Calculated properties

Q: What does RPBE//rev-vdW-DF2 give for the reaction H2* + O* → OH* + H* on Ru(10-15) precovered with 8.9 O per nm² (1.35 nm² cell) (remark: the layer rearranges into a higher form than its reference, and a lower one may exist; the search may have missed a lower arrangement of the layer)?
A: The activation barrier from the separately adsorbed reactants is 0.44 eV, the reverse activation barrier from the separately adsorbed products is 1.45 eV and the energy of the transition state less that on the clean surface, both relative to the gas is 1.49 eV.

Task: estimate the RPBE//rev-vdW-DF2 result for the surface reaction Mo(CH₂CHCH₂)(ads) + O(ads) → Mo(CH₂CHCH)(ads) + OH(ads) on Mo(110).
Answer: activation barrier from the separately adsorbed reactants 1.27 eV

Q: What does optB88-vdW//rev-vdW-DF2 give for the reaction CHCHCHCHCO* + O* → CCHCHCHCO* + OH* on Rh(111) (remark: the same calculation in rev-vdW-DF2 missed its lab check)?
A: The activation barrier from the separately adsorbed reactants is 1.53 eV.

Task: estimate the optB88-vdW//rev-vdW-DF2 result for the reaction RhH* + H* → Rh* + H2* on Si-terminated MnP-type RhSi(011) (axes b < a < c) (remark: the same calculation in rev-vdW-DF2 missed its lab check; the saddle is only one stage's, and another may be higher; DFT didn't follow the whole path).
Answer: activation barrier from the separately adsorbed reactants 1.13 eV

Task: estimate the RPBE//rev-vdW-DF2 result for the reaction Si₃H₈* + Br* → SiH₃SiH₂SiH₂* + HBr* on Si-terminated Mo₃Si(110).
Answer: activation barrier from the separately adsorbed reactants 1.16 eV

Q: What does r2SCAN+rVV10//rev-vdW-DF2 give for MoF₆* + H* → MoF₅* + HF* on the Si-terminated (101̄1) surface of hexagonal MoSi₂ (remark: the same calculation in rev-vdW-DF2 missed its lab check; the surface itself rearranges; only an estimate, as no saddle converged)?
A: The activation barrier from the separately adsorbed reactants is 2.02 eV.

Q: What does r2SCAN+rVV10//rev-vdW-DF2 give for hydrogen abstraction from CH₃OH* by iPr-amd* yielding CH₃O* and HiPr-amd* on the (0001) surface of cobalt (HiPr-amd: N,N'-diisopropylacetamidine, iPr-amd: N,N'-diisopropylacetamidinate) (remark: the same calculation in rev-vdW-DF2 missed its lab check)?
A: The activation barrier from the separately adsorbed reactants is 0.44 eV.

Task: estimate the rev-vdW-DF2 result for the reaction Ti(N(CH3)2)2Cl2* + AlH(CH3)2* → Ti(N(CH3)2)2Cl* + AlH(CH3)2Cl* on Al-terminated γ-TiAl(110) (remark: this method missed its lab check; the saddle is only one stage's, and another may be higher; DFT didn't follow the whole path).
Answer: activation barrier from the separately adsorbed reactants 0.84 eV

Task: estimate the RPBE//rev-vdW-DF2 result for PtCl₂(CO)₂(ad) + SiI₃(ad) → PtCl(CO)₂(ad) + SiClI₃(ad) on PtSi(011) (Si termination, b < a < c) (remark: a pose with a barely broken bond is lower; the path may rise further; only an estimate, as no saddle converged; the top lies below the separated reactants or products).
Answer: activation barrier from the separately adsorbed reactants -0.30 eV

Task: estimate the rev-vdW-DF2 result for the reaction TiI4* + SiH3* → TiI3* + SiH3I* on Si-terminated TiSi(210) (axes b < c < a) (remark: this method missed its lab check; close to its periodic image, so may depend on the cell's size).
Answer: activation barrier from the separately adsorbed reactants 0.41 eV

Q: What does RPBE//rev-vdW-DF2 give for the reaction Mo((CH3)3CN)2(N(CH3)2)2* + H* → Mo((CH3)3CN)2(N(CH3)2)* + HN(CH3)2* on Mo/N-terminated β-Mo2N(001) (remark: the program warned about an electronic state; the saddle is only one stage's, and another may be higher; DFT didn't follow the whole path)?
A: The activation barrier from the separately adsorbed reactants is 1.62 eV.

Task: estimate the RPBE//rev-vdW-DF2 result for the reaction SiN(CH3)2* + H* → HN(CH3)2* + Si* on Ru/Si-terminated CsCl-type RuSi(110) (remark: the saddle is only one stage's, and another may be higher; DFT didn't follow the whole path).
Answer: activation barrier from the separately adsorbed reactants 1.82 eV

Task: estimate the r2SCAN+rVV10//rev-vdW-DF2 result for the Langmuir–Hinshelwood step cyclo[CH(O)CH₂CH₂CHCHCH](a) + O(a) → cyclo[CCHCH(O)CH₂CH₂CH](a) + OH(a) over W(110) (remark: the same calculation in rev-vdW-DF2 missed its lab check).
Answer: activation barrier from the separately adsorbed reactants 1.62 eV

Task: estimate the r2SCAN+rVV10//rev-vdW-DF2 result for the reaction Ir(acac)2* + O* → Ir(acac)* + CH3C(O)2CHC(CH3)O* on Ir(111) (acac: acetylacetonate) (remark: the same calculation in rev-vdW-DF2 missed its lab check; the saddle is only one stage's, and another may be higher; a lower path, on which other bonds change too, may exist; a much lower path may exist; DFT didn't follow the whole path).
Answer: activation barrier from the separately adsorbed reactants 2.66 eV

Task: estimate the RPBE//rev-vdW-DF2 result for the surface reaction CH₃N(CH₃)CH₂C(CH₃)(O)O(ads) + O(ads) → CH₃N(CH₂)CH₂C(CH₃)(O)O(ads) + OH(ads) on Cu(111).
Answer: activation barrier from the separately adsorbed reactants 0.86 eV

Q: What does rev-vdW-DF2 give for the reaction Ir(acac)2* + H* → Ir(acac)* + Hacac* on Si-terminated IrSi(011) (axes b < a < c) (Hacac: acetylacetone (enol), acac: acetylacetonate) (remark: this method missed its lab check; a much lower path may exist; only an estimate, as no saddle converged)?
A: The activation barrier from the separately adsorbed reactants is 1.75 eV.

Q: What does rev-vdW-DF2 give for the reaction TaF* + H* → Ta* + HF* on N-terminated ε-TaN(10-11) (remark: this method missed its lab check; freeing the products takes more than this barrier; a reactant or product has no intact minimum)?
A: The activation barrier from the separately adsorbed reactants is 3.54 eV.

Task: estimate the r2SCAN+rVV10//rev-vdW-DF2 result for the reaction Co(tmeda)Cl* + Al(CH3)2Cl2* → Co(tmeda)(CH3)Cl* + Al(CH3)Cl2* on Al/Co-terminated CoAl(110) (tmeda: tetramethylethylenediamine) (remark: the same calculation in rev-vdW-DF2 missed its lab check; the energy of spin polarization is rev-vdW-DF2's; a bond is so stretched that an adsorbate may be little more than its pieces; a pose with a barely broken bond is lower; may be too high, as its change with spin is borrowed; the barrier may be far too high, as the path may not begin at the reactant's lowest pose; only an estimate, as no saddle converged; the slab's lower magnetic state isn't used).
Answer: activation barrier from the separately adsorbed reactants 2.84 eV

Task: estimate the optB88-vdW//rev-vdW-DF2 result for the reaction Ti(N(CH3)2)4* + H* → Ti(N(CH3)2)3* + HN(CH3)2* on Si-terminated C54-TiSi2(111) (remark: the same calculation in rev-vdW-DF2 missed its lab check; a lower path, on which other bonds change too, may exist; the barrier may be far too high, as the path may not begin at the reactant's lowest pose; only an estimate, as no saddle converged).
Answer: activation barrier from the separately adsorbed reactants 1.26 eV

Q: What does r2SCAN+rVV10//rev-vdW-DF2 give for the reaction Al(C2H5)3Cl* + Ti(N(CH3)2)2Cl* → Ti(N(CH3)2)2(C2H5)Cl* + Al(C2H5)2Cl* on Al-terminated Al3Ti(110) (remark: the same calculation in rev-vdW-DF2 missed its lab check; may include the slab's own magnetism; only an estimate, as no saddle converged)?
A: The activation barrier from the separately adsorbed reactants is 1.04 eV.

Q: What does rev-vdW-DF2 give for the surface step H₂* + Br* → HBr* + H* over N/Ti-terminated TiN(100) (remark: this method missed its lab check; freeing the products takes more than this barrier; a reactant or product has no intact minimum)?
A: The activation barrier from the separately adsorbed reactants is 1.87 eV.

Q: What does RPBE//rev-vdW-DF2 give for the reaction AlH(CH3)2I* + ScI2* → Al(CH3)2I* + ScHI2* on Al/Sc-terminated Al3Sc(111) (remark: the barrier may be too low, as DFT didn't follow the whole path; a lower minimum lies just before the saddle)?
A: The activation barrier from the separately adsorbed reactants is 0.06 eV.